DFT results

r2SCAN+rVV10//rev-vdW-DF2 predicts that the reaction TiBr4(g) + SiCl4(g) + 4 H2(g) → TiSi(s) + 4 HBr(g) + 4 HCl(g) (remark: this method missed its lab check, putting depositions too far uphill) has a reaction energy (electronic) of 6.66 eV, a free energy change of the reaction at 200 °C, 1 bar of each gas of 5.13 eV, a free energy change of the reaction at 300 °C, 1 bar of each gas of 4.82 eV and a free energy change of the reaction at 400 °C, 1 bar of each gas of 4.52 eV.
RPBE//rev-vdW-DF2 predicts that the reaction Rh(acac)(CO)2(g) + 27/2 H2O2(g) → Rh(s) + 7 CO2(g) + 17 H2O(g) (acac: acetylacetonate) (remark: this method missed its lab check, putting depositions too far uphill) has a reaction energy (electronic) of -43.41 eV, a free energy change of the reaction at 200 °C, 1 bar of each gas of -49.65 eV, a free energy change of the reaction at 300 °C, 1 bar of each gas of -50.88 eV and a free energy change of the reaction at 400 °C, 1 bar of each gas of -52.08 eV.
rev-vdW-DF2 predicts that the reaction of gaseous Nb(CH3O)5 with 2/3 Si3H8(g) to give solid NbSi2, 5 CO(g) and 61/6 H2(g) (remark: this method missed its lab check, putting depositions too far uphill) has a reaction energy (electronic) of 9.09 eV, a free energy change of the reaction at 200 °C, 1 bar of each gas of -0.88 eV, a free energy change of the reaction at 300 °C, 1 bar of each gas of -2.55 eV and a free energy change of the reaction at 400 °C, 1 bar of each gas of -4.23 eV.
RPBE//rev-vdW-DF2 gives the reaction Ni(PF3)4(g) + SiCl4(g) + 2 H2(g) → NiSi(s) + 4 PF3(g) + 4 HCl(g) (remark: this method missed its lab check, putting depositions too far uphill) a reaction energy (electronic) of 3.27 eV, a free energy change of the reaction at 200 °C, 1 bar of each gas of -0.03 eV, a free energy change of the reaction at 300 °C, 1 bar of each gas of -0.66 eV and a free energy change of the reaction at 400 °C, 1 bar of each gas of -1.28 eV.
r2SCAN+rVV10//rev-vdW-DF2 predicts that the reaction 14/3 Rh(s) + B2H6(g) → 2/3 Rh7B3(s) + 3 H2(g) (remark: not checked against measurements) has a reaction energy (electronic) of -1.69 eV, a free energy change of the reaction at 200 °C, 1 bar of each gas of -3.18 eV, a free energy change of the reaction at 300 °C, 1 bar of each gas of -3.42 eV and a free energy change of the reaction at 400 °C, 1 bar of each gas of -3.66 eV.
r2SCAN+rVV10//rev-vdW-DF2 gives the reaction IrCp(CO)2(g) + 23/2 O3(g) → Ir(s) + 5 CO2(g) + 2 CO(g) + H2(g) + 23/2 O2(g) + 3/2 H2O(g) (remark: this method missed its lab check, putting depositions too far uphill) a reaction energy (electronic) of -43.18 eV, a free energy change of the reaction at 200 °C, 1 bar of each gas of -48.92 eV, a free energy change of the reaction at 300 °C, 1 bar of each gas of -50.11 eV and a free energy change of the reaction at 400 °C, 1 bar of each gas of -51.28 eV.
rev-vdW-DF2 gives the reaction Ta(CH3)3Cl2(g) + 2 Si3H8(g) → TaSi2(s) + SiCl2(g) + 3 SiH3CH3(g) + 7/2 H2(g) (remark: this method missed its lab check, putting depositions too far uphill) a reaction energy (electronic) of -2.46 eV, a free energy change of the reaction at 200 °C, 1 bar of each gas of -4.75 eV, a free energy change of the reaction at 300 °C, 1 bar of each gas of -5.19 eV and a free energy change of the reaction at 400 °C, 1 bar of each gas of -5.62 eV.
RPBE//rev-vdW-DF2 predicts that the reaction Al(C2H5)3(g) + 1/3 [CuI]3(g) → Cu(s) + Al(C2H5)2I(g) + 1/2 C2H4(g) + 1/2 C2H6(g) (remark: this method missed its lab check, putting depositions too far uphill) has a reaction energy (electronic) of -0.75 eV, a free energy change of the reaction at 200 °C, 1 bar of each gas of -1.12 eV, a free energy change of the reaction at 300 °C, 1 bar of each gas of -1.20 eV and a free energy change of the reaction at 400 °C, 1 bar of each gas of -1.27 eV.
RPBE//rev-vdW-DF2 predicts that the reaction 3 Ir(C2H4)2Cp(g) + 10 SiH2I2(g) → Ir3Si5(s) + 3 CpH(g) + 5 SiI4(g) + 6 C2H4(g) + 17/2 H2(g) (remark: this method missed its lab check, putting depositions too far uphill) has a reaction energy (electronic) of -5.18 eV, a free energy change of the reaction at 200 °C, 1 bar of each gas of -10.64 eV, a free energy change of the reaction at 300 °C, 1 bar of each gas of -11.69 eV and a free energy change of the reaction at 400 °C, 1 bar of each gas of -12.74 eV.
r2SCAN+rVV10//rev-vdW-DF2 predicts that the reaction MoO2(acac)2(g) + 4/3 O3(g) → Mo(s) + 10 CO(g) + 7 H2(g) (acac: acetylacetonate) (remark: this method missed its lab check, putting depositions too far uphill) has a reaction energy (electronic) of 6.59 eV, a free energy change of the reaction at 200 °C, 1 bar of each gas of -5.41 eV, a free energy change of the reaction at 300 °C, 1 bar of each gas of -7.51 eV and a free energy change of the reaction at 400 °C, 1 bar of each gas of -9.60 eV.
rev-vdW-DF2 predicts that the reaction Pt(CH3)3Cp(g) + SiH2I2(g) → PtSi(s) + CpH(g) + 3/2 C2H4(g) + H2(g) + 2 HI(g) (remark: this method missed its lab check, putting depositions too far uphill) has a reaction energy (electronic) of 0.02 eV, a free energy change of the reaction at 200 °C, 1 bar of each gas of -2.40 eV, a free energy change of the reaction at 300 °C, 1 bar of each gas of -2.83 eV and a free energy change of the reaction at 400 °C, 1 bar of each gas of -3.26 eV.
optB88-vdW//rev-vdW-DF2 predicts that the reaction RuCp2(g) + 1/2 [Al(N(CH3)2)3]2(g) → RuAl(s) + 2 CpH(g) + 3 CH3NCH2(g) + 1/2 H2(g) (remark: this method missed its lab check, putting depositions too far uphill) has a reaction energy (electronic) of 4.21 eV, a free energy change of the reaction at 200 °C, 1 bar of each gas of 0.48 eV, a free energy change of the reaction at 300 °C, 1 bar of each gas of -0.20 eV and a free energy change of the reaction at 400 °C, 1 bar of each gas of -0.88 eV.
r2SCAN+rVV10//rev-vdW-DF2 predicts that the net deposition reaction W(C6H6)2 (g) + 2 SiH4 (g) -> WSi2 (s) + 2 C6H6 (g) + 4 H2 (g) (remark: this method missed its lab check, putting depositions too far uphill) has a reaction energy (electronic) of -3.96 eV, a free energy change of the reaction at 200 °C, 1 bar of each gas of -5.69 eV, a free energy change of the reaction at 300 °C, 1 bar of each gas of -6.03 eV and a free energy change of the reaction at 400 °C, 1 bar of each gas of -6.38 eV.
r2SCAN+rVV10//rev-vdW-DF2 gives the reaction Ru(Me-amd)2(CO)2(g) + 3 [AlH(CH3)2]2(g) → RuAl6(s) + 2 CH3CHNCH3(g) + CH2NH(g) + HCN(g) + 2 CO(g) + 3 H2(g) + 12 CH3(g) (Me-amd: N,N'-dimethylacetamidinate) (remark: this method missed its lab check, putting depositions too far uphill) a reaction energy (electronic) of 24.56 eV, a free energy change of the reaction at 200 °C, 1 bar of each gas of 11.67 eV, a free energy change of the reaction at 300 °C, 1 bar of each gas of 9.33 eV and a free energy change of the reaction at 400 °C, 1 bar of each gas of 7.02 eV.
rev-vdW-DF2 gives the reaction MoF6(g) + 7 SiH2I2(g) → MoSi2(s) + 3/2 SiF4(g) + 7/2 SiI4(g) + 7 H2(g) (remark: this method missed its lab check, putting depositions too far uphill) a reaction energy (electronic) of -8.08 eV, a free energy change of the reaction at 200 °C, 1 bar of each gas of -9.57 eV, a free energy change of the reaction at 300 °C, 1 bar of each gas of -9.84 eV and a free energy change of the reaction at 400 °C, 1 bar of each gas of -10.12 eV.
rev-vdW-DF2 gives the reaction TaCl5(g) + 5 AlI3(g) → Ta(s) + 5 AlClI2(g) + 5/2 I2(g) (remark: this method missed its lab check, putting depositions too far uphill) a reaction energy (electronic) of 3.58 eV, a free energy change of the reaction at 200 °C, 1 bar of each gas of 2.42 eV, a free energy change of the reaction at 300 °C, 1 bar of each gas of 2.20 eV and a free energy change of the reaction at 400 °C, 1 bar of each gas of 1.97 eV.
RPBE//rev-vdW-DF2 gives the reaction 2 NiCp(NO)(g) + 10 Al(CH3)2Cl(g) → Ni2Al3(s) + 2 AlCp(g) + 5 Al(CH3)Cl2(g) + 2 HCN(g) + 2 CO(g) + 5 H2(g) + 11 CH3(g) (remark: this method missed its lab check, putting depositions too far uphill) a reaction energy (electronic) of 20.59 eV, a free energy change of the reaction at 200 °C, 1 bar of each gas of 9.71 eV, a free energy change of the reaction at 300 °C, 1 bar of each gas of 7.87 eV and a free energy change of the reaction at 400 °C, 1 bar of each gas of 6.03 eV.
r2SCAN+rVV10//rev-vdW-DF2 gives the reaction 2 Ru(acac)2(CO)2(g) + 8 H2(g) + 3 SiH4(g) → Ru2Si3(s) + 10 C2H4(g) + 4 CO(g) + 8 H2O(g) (acac: acetylacetonate) (remark: this method missed its lab check, putting depositions too far uphill) a reaction energy (electronic) of 2.36 eV, a free energy change of the reaction at 200 °C, 1 bar of each gas of -4.08 eV, a free energy change of the reaction at 300 °C, 1 bar of each gas of -5.67 eV and a free energy change of the reaction at 400 °C, 1 bar of each gas of -7.21 eV.
rev-vdW-DF2 predicts that the reaction Ru(Me-amd)2(CO)2(g) + 2 AlH3(N(CH3)3)(g) → Ru(s) + 2 AlH2(Me-amd)(g) + 2 N(CH3)3(g) + 2 CO(g) + H2(g) (Me-amd: N,N'-dimethylacetamidinate) (remark: this method missed its lab check, putting depositions too far uphill) has a reaction energy (electronic) of 0.61 eV, a free energy change of the reaction at 200 °C, 1 bar of each gas of -2.47 eV, a free energy change of the reaction at 300 °C, 1 bar of each gas of -3.04 eV and a free energy change of the reaction at 400 °C, 1 bar of each gas of -3.62 eV.
rev-vdW-DF2 gives the reaction 29/4 Ni2Si(s) + NiCp(NO)(g) → 1/2 Ni31Si12(s) + 1/4 Si3N4(s) + 1/2 SiO2(s) + 15/4 C(s) + 5/4 CH4(g) (remark: this method missed its lab check, putting depositions too far uphill) a reaction energy (electronic) of -7.29 eV, a free energy change of the reaction at 200 °C, 1 bar of each gas of -7.07 eV, a free energy change of the reaction at 300 °C, 1 bar of each gas of -7.02 eV and a free energy change of the reaction at 400 °C, 1 bar of each gas of -6.96 eV.
r2SCAN+rVV10//rev-vdW-DF2 gives the reaction 5/4 Mo3Si(s) + MoF5(g) → 19/4 Mo(s) + 5/4 SiF4(g) (remark: this method missed its lab check, putting depositions too far uphill) a reaction energy (electronic) of -4.13 eV, a free energy change of the reaction at 200 °C, 1 bar of each gas of -4.03 eV, a free energy change of the reaction at 300 °C, 1 bar of each gas of -4.02 eV and a free energy change of the reaction at 400 °C, 1 bar of each gas of -4.00 eV.
rev-vdW-DF2 gives the reaction Cu(dmap)2(g) + 2 Al(CH3CH(CH2)CH3)3(g) → CuAl2(s) + Hdmap(g) + CH3N(CH3)CH2C(CH3)O(g) + 6 CH3C(CH2)CH3(g) + 3 H2(g) (Hdmap: 1-dimethylamino-2-propanol, dmap: 1-dimethylamino-2-propoxide) (remark: this method missed its lab check, putting depositions too far uphill) a reaction energy (electronic) of 3.06 eV, a free energy change of the reaction at 200 °C, 1 bar of each gas of -3.82 eV, a free energy change of the reaction at 300 °C, 1 bar of each gas of -5.06 eV and a free energy change of the reaction at 400 °C, 1 bar of each gas of -6.30 eV.
rev-vdW-DF2 predicts that the reaction Sc(Me-amd)3(g) + 3 AlH3(N(CH3)3)(g) → Al3Sc(s) + 3 N(CH3)3(g) + 3 CH3CHNCH3(g) + 3 HCN(g) + 6 H2(g) (Me-amd: N,N'-dimethylacetamidinate) (remark: this method missed its lab check, putting depositions too far uphill) has a reaction energy (electronic) of 8.18 eV, a free energy change of the reaction at 200 °C, 1 bar of each gas of 0.21 eV, a free energy change of the reaction at 300 °C, 1 bar of each gas of -1.26 eV and a free energy change of the reaction at 400 °C, 1 bar of each gas of -2.73 eV.
r2SCAN+rVV10//rev-vdW-DF2 predicts that the reaction 5/13 Al3Ta(s) + AlH(CH3)2(g) → 7/13 Al4C3(s) + 5/13 TaC(s) + 7/2 H2(g) (remark: this method missed its lab check, putting depositions too far uphill) has a reaction energy (electronic) of -0.48 eV, a free energy change of the reaction at 200 °C, 1 bar of each gas of -1.92 eV, a free energy change of the reaction at 300 °C, 1 bar of each gas of -2.11 eV and a free energy change of the reaction at 400 °C, 1 bar of each gas of -2.31 eV.